Simulation summary

Compound; Symmetry; System; Functional; Remark; Result
ZrB2; P6/mmm; La substitutional on Zr; r²SCAN; "not checked against measurements; may not be converged with the cell's size"; solution energy (against bulk La and bulk Zr) 4.29 eV
Nb4N3; I4/mmm; interstitial Fe; RPBE on r²SCAN geometries; not checked against measurements; solution energy (against bulk Fe) 3.12 eV
RhSi; Pnma; Pt on Rh's site, rich limits set by the pure elements or spontaneous vacancies, ignoring other compounds; r²SCAN; not checked against measurements; "solution energy (Rh-rich, Pt from bulk Pt) 0.15 eV; solution energy (Si-rich, Pt from bulk Pt) -1.55 eV"
Mo2C; Pbcn; Y substitutional on Mo; r²SCAN; not checked against measurements; solution energy (against bulk Y and bulk Mo) 0.53 eV
MoSi2; I4/mmm; K on Mo's site, rich limits set by the pure elements or spontaneous vacancies, ignoring other compounds; r²SCAN; "not checked against measurements; may not be converged with the cell's size"; "solution energy (Mo-rich, K from bulk K) 9.06 eV; solution energy (Si-rich, K from bulk K) 7.65 eV"
Al; Fm-3m; substitutional Ag; r²SCAN; not checked against measurements; solution energy (against bulk Ag) 0.21 eV
WSi2; I4/mmm; N trapped at a vacancy of Si, N next to 1 Si and 4 W, including the vacancy's formation, N taken from N2 gas, removed Si referred to the pure element; r²SCAN+rVV10 on rescaled r²SCAN geometries; "not checked against measurements; vacancy energies converge slowly with the cell's size in this crystal"; "solution energy (without zero-point energy) 3.30 eV; solution energy (with zero-point energy from r2SCAN) 3.31 eV"
NiSi; Pnma; Ir substitutional on Ni; PBEsol on r²SCAN geometries; not checked against measurements; solution energy (against bulk Ir and bulk Ni) -0.29 eV
extra Sn atom in PSG with P:Si = 1:8; -; charge +2, Fermi level at mid-gap, mean over cells' lowest sites; DD-PBE0 on r²SCAN geometries; "not checked against measurements; the glass is a bond-switching model"; solution energy (against a free Sn atom) -1.85 eV
Ti5Si3; P63/mcm; Be substitutional on Ti, the lowest of the inequivalent sites, rich limits set by the pure elements or spontaneous vacancies, ignoring other compounds; optB86b-vdW on r²SCAN geometries; not checked against measurements; "solution energy (Ti-rich, Be from bulk Be) 1.74 eV; solution energy (Si-rich, Be from bulk Be) 0.50 eV"
HfC; Fm-3m; Ag substitutional on Hf; PBEsol on r²SCAN geometries; not checked against measurements; solution energy (against bulk Ag and bulk Hf) 7.51 eV
added nickel atom in sp²-hybridized amorphous BN; -; charge +1, Fermi level at mid-gap, mean over cells' lowest sites; r²SCAN; "not checked against measurements; the glass is a bond-switching model; the glass settled further in some cells"; "solution energy (against bulk Ni) 1.24 eV; solution energy (against a free Ni atom) -3.35 eV"